Simulation summary

potassium triselenide (Cmc21), (010) biaxial strain, ε∥ = -3%, ε⊥ = 0
functional: LDA
remark: without LO-TO splitting
highest optical phonon frequency at Γ: 239 cm^-1

Ta2Nb3As5 (R-3m)
functional: LDA
electronic DOS in a window of about ±0.2 eV centered on the Fermi energy: 0.804 states/eV per atom

molybdenum disulphide, nanosheet, -0.5% uniaxial strain along the shortest lattice vector
functional: LDA
calculated Eg^dir: 1.905 eV

γ-molybdenum monocarbide (P-6m2)
functional: PET-MAD-S 1.6 (machine-learned potential)
lowest ω_opt(Γ) (< 0 if imaginary): 506.3 cm^-1

TaMo (Cmmm), (001) in-plane biaxial strain of +1.6%
functional: PBE
longest Mo–neighbour distance in the first coordination sphere: 2.885 angstrom
relative change in the (001) interplanar spacing: -1.534 %

2H-copper scandium oxide
functional: GLLB-SC
calculated band gap Eg: 4.5 eV
measured: CuScO2 (phase not stated): band gap 3.5 eV

wurtzite ZnO (P63mc)
functional: PET-OMat-S (machine-learned potential)
lowest ω_opt(Γ) (< 0 if imaginary): 96.65 cm^-1

GaInO3 (R3m)
functional: PBEsol
lowest ω_opt(Γ) (< 0 if imaginary): 88.11 cm^-1

Rb4SnS4 (P-43m)
functional: PBE
calculated band gap Eg: 1.9 eV

Zr4AlN3 (P63/mmc)
functional: LDA
electronic DOS in a window of about ±0.4 eV centered on the Fermi energy: 0.257 states/eV per atom

MgZn4CoO6 (P3m1)
functional: RPBE
remark: not the ground state; doubtful: it includes the strain energy of another functional's geometry
ΔEf: -1.5 eV atom⁻¹

B2AlSb3 (P3m1)
functional: MACE-MPA-0 (machine-learned potential)
ΔEf: 0.3 eV atom⁻¹